First-principles data

With LDA, we obtain for B2 LaMg (space group Pm-3m) a D(E) averaged from about 0.2 eV below to about 0.2 eV above E_F of 0.973 states/eV per atom and an average band velocity magnitude at E_F of 3.955 10⁵ m/s.

With r²SCAN+D3(BJ), we obtain for Bi2S3 (space group R-3m) (+0.75% biaxial strain in the (0001) plane) an a of 4.043 Å, a cell length c of 27.82 Å, a mass per unit volume of 6.501 g cm⁻³, an average nearest-neighbour interatomic distance of 2.779 Å, a shortest Bi nearest-neighbour distance of 2.729 Å and a maximum distance from Bi to its first-shell neighbors of 2.979 Å. Experimentally, unstrained Bi2S3 (bismuthinite, stibnite type, Pnma) has a density of 6.8081 g/cm³ (299 K, X-ray diffraction).

Calculations on an ultrathin sheet of InSbSeTe2 with r²SCAN yield a hole effective mass m_h* harmonically averaged over directions of 0.363 m₀.

With PBEsol, we obtain for BSc2N3 (space group P3m1) an atomic volume of 11.5 Å^3/atom.

With PBE+D3(BJ), we obtain for ordered SnS1.5Se0.5 (space group Pmc21) (+2.4% uniaxial strain along [010], other dimensions held) (remark: doubtful) a hole effective mass m_h* harmonically averaged over directions of 0.717 m₀.

Calculations on Sc2InAl2N5 (space group R3m) (R3m order with 12% unlike pairs) with vdW-DF-cx yield a conduction-band effective mass of 0.58 m₀.

Calculations on NdCoCu4In (space group Pnma) with PBE yield a formation energy of -0.14 eV per atom.

Calculations on TiW4 (space group Fmmm) (-0.8% biaxial strain in the (001) plane) with PBE yield an atomic volume of 16.1 Å^3/atom.

Calculations on Mo3Mn2Al6 (space group P-1) with PBE yield an atomic volume of 14.9 Å^3/atom.

Calculations on TiNbN2 (space group Imma) with r²SCAN yield a D(E) averaged from about 0.4 eV below to about 0.4 eV above E_F of 0.425 states/eV per atom.

With PBE, we obtain for Ti3MoCo2 (space group Fmm2) a D(E) averaged from about 0.2 eV below to about 0.2 eV above E_F of 1.298 states/eV per atom.

With PBE, we obtain for Ba2CdHgTe4 (space group Pmn21) a calculated band-gap energy of 0.94 eV.